Calculations on Nb6Ta (I4/mmm) ((001) in-plane biaxial strain of +2.4%, no out-of-plane cell relaxation) with SG4 yield an average DOS within approximately ±0.2 eV of the Fermi level of 1.633 states/eV per atom.
Calculations on CaS3Ti (Pm-3m) with WC yield an average DOS within approximately ±0.2 eV of the Fermi level of 0.302 states/eV per atom, a G_H of 30.22 GPa, an aggregate Young's modulus Y (VRH) of 80.86 GPa, a C11 of 137.9 GPa, a C12 of 55.59 GPa and a C44 of 24.53 GPa.
With r2SCAN+rVV10, we obtain for Au4Li (Immm) an average DOS within approximately ±0.2 eV of the Fermi level of 0.269 states/eV per atom.
Calculations on CoIr3Ge2 (P-6m2) (at 8 GPa) with PBEsol yield an average DOS within approximately ±0.2 eV of the Fermi level of 0.590 states/eV per atom.
With mBEEF, we obtain for AgAl2Cu3Ir2 (R3m) ((0001) biaxial strain, ε = -2%) an average DOS within approximately ±0.2 eV of the Fermi level of 0.426 states/eV per atom.
With r2SCAN+D3(BJ)-ATM, we obtain for C3OTi4 (R-3m) an average DOS within approximately ±0.2 eV of the Fermi level of 0.382 states/eV per atom.
Calculations on MoPt5Cu4 (P4/mmm) (+2% biaxial strain in the (001) plane, other dimensions held) with SOGGA yield an average DOS within approximately ±0.2 eV of the Fermi level of 0.856 states/eV per atom.
Calculations on BaAuCu2 (R-3m) with HISS yield an average DOS within approximately ±0.2 eV of the Fermi level of 0.371 states/eV per atom and an average v_F of 6.835 10⁵ m/s.
With WC, we obtain for AuCaCoSi2 (I-4m2) an average DOS within approximately ±0.2 eV of the Fermi level of 0.593 states/eV per atom, a spin polarisation near the Fermi level of -16.45 % and a maximum site-projected spin moment of 0.941 Bohr magnetons.
Calculations on InTa7 (Cmmm) (external pressure of 3 GPa) with GAM yield an average DOS within approximately ±0.2 eV of the Fermi level of 0.865 states/eV per atom.
Calculations on Co4GaN2Zn (P-6m2) with r²SCAN yield an average DOS within approximately ±0.2 eV of the Fermi level of 0.425 states/eV per atom.
With PBEsol, we obtain for CGaW2 (P6_3/mmc) (fixed Cr2GaC cell) an average DOS within approximately ±0.2 eV of the Fermi level of 0.453 states/eV per atom, a G_H of 90.40 GPa, an aggregate Young's modulus Y (VRH) of 251.5 GPa, a C11 of 557.2 GPa, a C12 of 403.4 GPa and a C13 of 567.5 GPa.
With r²SCAN, we obtain for CdGa2Ni6 (C2/m) an average DOS within approximately ±0.2 eV of the Fermi level of 0.874 states/eV per atom.
With BEEF-vdW, we obtain for As3GaPSb3 (Cm) (fixed In3GaPAs3 cell) an average DOS within approximately ±0.2 eV of the Fermi level of 0.415 states/eV per atom.
Calculations on ordered In0.75Al0.25Sb (P2/m) (under +1.2% shear between [100] and [010]) with HSE06 yield an average DOS within approximately ±0.2 eV of the Fermi level of 0.496 states/eV per atom.
With MVS, we obtain for CuO (R3m) an average DOS within approximately ±0.2 eV of the Fermi level of 1.148 states/eV per atom.
With LDA, we obtain for L12 AgPt3 (-1% uniaxial deformation along [110]) (remark: doubtful) an average DOS within approximately ±0.2 eV of the Fermi level of 0.945 states/eV per atom.
With PBEsol, we obtain for Al2GaPd3Zr3 (Amm2) an average DOS within approximately ±0.2 eV of the Fermi level of 0.444 states/eV per atom.
Calculations on Nb5NiPtTi (Pmm2) ((100) biaxial strain, ε = -1.5%) with r2SCAN+SOC yield an average DOS within approximately ±0.2 eV of the Fermi level of 0.747 states/eV per atom.
With MS-B86bl, we obtain for Hf3Ni3Ge2Si (P-62m) an average DOS within approximately ±0.2 eV of the Fermi level of 0.463 states/eV per atom.
With r²SCAN, we obtain for Ag2Au3Pd4 (Immm) an average DOS within approximately ±0.2 eV of the Fermi level of 0.478 states/eV per atom.
Calculations on Au2Cu3In2Ni (Amm2) with HSE12+SOC yield an average DOS within approximately ±0.2 eV of the Fermi level of 0.233 states/eV per atom.
Calculations on NbO2 (I4_1/amd) ((001) biaxial strain, ε = -3%) with LAK yield an average DOS within approximately ±0.2 eV of the Fermi level of 0.193 states/eV per atom.
Calculations on BrClCuO2Sr2 (I4mm) with PBEsol+D3(BJ) yield an average DOS within approximately ±0.2 eV of the Fermi level of 0.127 states/eV per atom.